tetragonal CsK₂OCl (#123) was studied in r2SCAN+rVV10, where its m_h (∥ ab) equals 15 m0 and its c-axis hole mass m_h,c equals 0.35 m0.